{"compound": "tetragonal MgKP", "space_group": "#129", "method": "GW (G0W0 from r2SCAN)", "computed bandgap energy [eV]": 3.0}
{"compound": "trigonal Ti4Cd3S8Cl6", "space_group": "#147", "method": "HSE06", "computed bandgap energy [eV]": 0.8}
{"compound": "rhombohedral HoAl3B4O12", "space_group": "#155", "method": "HSE06", "remark": "4f levels left out", "computed bandgap energy [eV]": 7.5}
{"compound": "tetragonal Ir2ThB2C", "space_group": "#139", "method": "r²SCAN", "computed bandgap energy [eV]": 0.0}
{"compound": "monoclinic SnAcKS4", "space_group": "#4", "method": "r²SCAN", "computed bandgap energy [eV]": 2.9}
{"compound": "triclinic K2CsAs7P4", "space_group": "#1", "method": "r2SCAN+rVV10", "computed bandgap energy [eV]": 1.8}
{"compound": "LaBiS2Cl2", "space_group": "Pmn21", "method": "r²SCAN", "computed bandgap energy [eV]": 2.0}
{"compound": "orthorhombic Ga2CuO4", "space_group": "#65", "experiment": "Ga2CuO4 (amorphous): optical gap = 3.59 eV (film, as-deposited by RF sputtering, not crystallized, Tauc plot)", "method": "r²SCAN", "computed bandgap energy [eV]": 0.0}
{"compound": "tetragonal PbZrAs2O8", "space_group": "#82", "method": "r²SCAN", "computed bandgap energy [eV]": 2.6}
{"compound": "tetragonal SeO2", "space_group": "#135", "method": "r2SCAN+rVV10", "computed bandgap energy [eV]": 4.0}
{"compound": "monoclinic TlCs3F6", "space_group": "#14", "method": "r²SCAN", "computed bandgap energy [eV]": 4.5}
{"compound": "monoclinic Hg2SCN", "space_group": "#12", "method": "HSE06", "computed bandgap energy [eV]": 1.2}
{"compound": "orthorhombic La3SbO7", "space_group": "#63", "method": "DD-r2SCANH with spin-orbit coupling", "computed bandgap energy [eV]": 5.6}
{"compound": "tetragonal ordered Hf0.5Zr0.5F4", "space_group": "#81", "method": "r²SCAN", "computed bandgap energy [eV]": 6.0}
{"compound": "orthorhombic TiCs2Se3", "space_group": "#63", "method": "r2SCAN+rVV10", "computed bandgap energy [eV]": 1.2}
{"compound": "LaHoO2Te", "space_group": "P4/mmm", "method": "PBEsol", "remark": "4f levels left out", "computed bandgap energy [eV]": 1.0}
{"compound": "rhombohedral CaCN2", "space_group": "#166", "method": "HSE06", "computed bandgap energy [eV]": 4.9}
{"compound": "monoclinic Al3PS3", "space_group": "#6", "method": "HSE06", "computed bandgap energy [eV]": 2.9}
{"compound": "Ag2ZnGeS4", "space_group": "I-42m", "experiment": "band gap = 2.5 eV (tetragonal)", "method": "HSE06", "computed bandgap energy [eV]": 1.7}
{"compound": "YBi2O4I", "space_group": "P4/mmm", "method": "HSE06", "computed bandgap energy [eV]": 2.2}
{"compound": "trigonal Mg2CaSb2", "space_group": "#164", "method": "DD-RSH-CAM with spin-orbit coupling", "computed bandgap energy [eV]": 1.3}
{"compound": "orthorhombic ZnBe2Hf2", "space_group": "#65", "method": "r²SCAN", "computed bandgap energy [eV]": 0.0}
{"compound": "tetragonal Rh2RuH8", "space_group": "#123", "method": "r²SCAN", "computed bandgap energy [eV]": 0.0}
{"compound": "orthorhombic CdBa2As2", "space_group": "#36", "method": "HSE06", "computed bandgap energy [eV]": 1.0}
{"compound": "rhombohedral TaGaPb2O6", "space_group": "#146", "method": "HSE06", "computed bandgap energy [eV]": 4.0}
{"compound": "PbSn3Se2S2", "space_group": "Pm", "method": "rev-vdW-DF2", "computed bandgap energy [eV]": 0.7}
{"compound": "monoclinic YLaK2O4", "space_group": "#12", "method": "HSE06", "computed bandgap energy [eV]": 5.2}
{"compound": "trigonal Au2Ba3Li7", "space_group": "#164", "method": "r²SCAN", "computed bandgap energy [eV]": 0.0}
{"compound": "AcOBr", "space_group": "P4/nmm", "method": "HSE06", "computed bandgap energy [eV]": 5.5}
{"compound": "trigonal GaGe2Te", "space_group": "#164", "method": "r2SCAN+D4", "computed bandgap energy [eV]": 0.5}
{"compound": "orthorhombic PbCaBr4", "space_group": "#18", "method": "HSE06", "computed bandgap energy [eV]": 4.2}
{"compound": "PbBi2O3(TeO3)", "space_group": "Cmc21", "method": "HSE06", "computed bandgap energy [eV]": 3.2}